DFT results

Q: What does r²SCAN give for Sr<sub>2</sub>MgSbO<sub>6</sub> (#225)?
A: The elastic shear modulus is 70 GPa and the Young modulus is 179 GPa.

Q: What does r2SCAN+rVV10 give for CsPbCu<sub>4</sub>Br<sub>7</sub> (#216)?
A: The elastic shear modulus is 8 GPa and the Young modulus is 22 GPa.

Task: estimate the r²SCAN result for Fe<sub>2</sub>Ni (#71).
Answer: elastic shear modulus 75 GPa and Young modulus 198 GPa

Q: What does r2SCAN+D3 give for LiBaAsSe<sub>3</sub> (#147)?
A: The elastic shear modulus is 9 GPa and the Young modulus is 26 GPa.

Task: estimate the r²SCAN result for ordered LuI<sub>0.5</sub>Br<sub>2.5</sub> (#160).
Answer: elastic shear modulus 2 GPa and Young modulus 6 GPa

Q: What does r2SCAN+U give for Ni<sub>5</sub>Ti<sub>3</sub>O<sub>12</sub> (#148)?
A: The elastic shear modulus is 95 GPa and the Young modulus is 246 GPa.

Task: estimate the r²SCAN result for Be<sub>6</sub>Si<sub>5</sub>O<sub>12</sub> (#217).
Answer: elastic shear modulus 102 GPa and Young modulus 257 GPa

Task: estimate the r2SCAN+U result for Cu3In2GaO6 (C2/m).
Answer: elastic shear modulus 46 GPa and Young modulus 124 GPa

Q: What does r2SCAN+rVV10 give for Cs<sub>2</sub>In<sub>2</sub>TeS<sub>3</sub> (#15)?
A: The elastic shear modulus is 8 GPa and the Young modulus is 20 GPa.

Q: What does r²SCAN give for Sr<sub>2</sub>YbMgSi<sub>2</sub>O<sub>8</sub> (#14)?
A: The elastic shear modulus is 60 GPa and the Young modulus is 153 GPa.

Task: estimate the r²SCAN result for Ca2Y6SbSe7 (Fm-3m).
Answer: elastic shear modulus 45 GPa and Young modulus 113 GPa

Task: estimate the r2SCAN+rVV10 result for AlSiCN (#31).
Answer: elastic shear modulus 160 GPa and Young modulus 386 GPa

Q: What does r²SCAN give for LaAuAl3 (I4mm)?
A: The elastic shear modulus is 54 GPa and the Young modulus is 135 GPa.

Q: What does r²SCAN give for KSnSb (P63mc)?
A: The elastic shear modulus is 15 GPa and the Young modulus is 38 GPa.

Task: estimate the r2SCAN+U+rVV10 result for α-vanadium pentoxide (#59).
Answer: elastic shear modulus 40 GPa and Young modulus 102 GPa

Task: estimate the r²SCAN result for ZnMn<sub>4</sub>N<sub>5</sub> (#87).
Answer: elastic shear modulus 130 GPa and Young modulus 327 GPa